LaAu4Al4 (space group P42/nmc) was studied in r²SCAN, where its mean Bader basin volume (La) equals 23.2 Å³, its mean Bader basin volume (Au) equals 29.3 Å³ and its mean Bader basin volume (Al) equals 8.4 Å³. Within r²SCAN, BaMgMo₂O₈ (space group P-3m1) is found to have a mean Bader basin volume (Ba) of 24.6 Å³, a mean Bader basin volume (Mg) of 4.6 Å³, a mean Bader basin volume (Mo) of 11.2 Å³ and a mean Bader basin volume (O) of 17.9 Å³. Within r²SCAN+rVV10, La₆Sn₂TeSe₃ (space group C2/m) is found to have a mean Bader basin volume (La) of 24.4 Å³, a mean Bader basin volume (Sn) of 43.1 Å³, a mean Bader basin volume (Te) of 41.8 Å³ and a mean Bader basin volume (Se) of 34.9 Å³. Within r²SCAN, V2Fe3Zn2 (space group Cmmm) is found to have a mean Bader basin volume (V) of 10.3 Å³, a mean Bader basin volume (Fe) of 13.9 Å³ and a mean Bader basin volume (Zn) of 15.1 Å³. Tl₃SrMn₂Cl₉ (space group P-3m1) was studied in r²SCAN+U+rVV10, where its mean Bader basin volume (Tl) equals 34.1 Å³, its mean Bader basin volume (Sr) equals 18.1 Å³, its mean Bader basin volume (Mn) equals 10.8 Å³ and its mean Bader basin volume (Cl) equals 30.8 Å³. Within r²SCAN, ZrNi₁₅Sb₄ (space group P4/mmm) is found to have a mean Bader basin volume (Zr) of 11.9 Å³, a mean Bader basin volume (Ni) of 11.7 Å³ and a mean Bader basin volume (Sb) of 16.3 Å³. Within r²SCAN, Mg₄Pd₇Ga₆ (space group Im-3m) is found to have a mean Bader basin volume (Mg) of 6.1 Å³, a mean Bader basin volume (Pd) of 21.1 Å³ and a mean Bader basin volume (Ga) of 17.0 Å³. La₂Pd₃Ge₃ (space group Pmmn) was studied in r²SCAN, where its mean Bader basin volume (La) equals 22.1 Å³, its mean Bader basin volume (Pd) equals 20.9 Å³ and its mean Bader basin volume (Ge) equals 19.8 Å³. Within r²SCAN, ZrW₂Fe₉ (space group R-3m) is found to have a mean Bader basin volume (Zr) of 13.8 Å³, a mean Bader basin volume (W) of 17.1 Å³ and a mean Bader basin volume (Fe) of 12.3 Å³. Within r²SCAN, La₂Pt₄Ga₃Si (space group P-4m2) is found to have a mean Bader basin volume (La) of 20.9 Å³, a mean Bader basin volume (Pt) of 23.9 Å³, a mean Bader basin volume (Ga) of 13.7 Å³ and a mean Bader basin volume (Si) of 13.8 Å³. niobium(III) nitride (space group P-62m) was studied in r²SCAN, where its mean Bader basin volume (Nb) equals 12.6 Å³ and its mean Bader basin volume (N) equals 10.3 Å³. La₄GeSbSe₂ (space group P2/m) was studied in r²SCAN+rVV10, where its mean Bader basin volume (La) equals 23.9 Å³, its mean Bader basin volume (Ge) equals 37.4 Å³, its mean Bader basin volume (Sb) equals 41.7 Å³ and its mean Bader basin volume (Se) equals 35.1 Å³. Within r²SCAN, NaYGe₂O₆ (space group C2/c) is found to have a mean Bader basin volume (Na) of 9.1 Å³, a mean Bader basin volume (Y) of 12.4 Å³, a mean Bader basin volume (Ge) of 7.9 Å³ and a mean Bader basin volume (O) of 16.5 Å³. La2PdGe (space group P21/m) was studied in r²SCAN, where its mean Bader basin volume (La) equals 24.4 Å³, its mean Bader basin volume (Pd) equals 28.6 Å³ and its mean Bader basin volume (Ge) equals 30.7 Å³. nowackiite (Cu₆Zn₃As₄S₁₂) was studied in r²SCAN, where its mean Bader basin volume (Cu) equals 13.6 Å³, its mean Bader basin volume (Zn) equals 13.2 Å³, its mean Bader basin volume (As) equals 19.5 Å³ and its mean Bader basin volume (S) equals 23.1 Å³. Within r²SCAN+U, Ca₂PuO₅ (space group C2/c) is found to have a mean Bader basin volume (Ca) of 12.4 Å³, a mean Bader basin volume (Pu) of 14.0 Å³ and a mean Bader basin volume (O) of 16.2 Å³.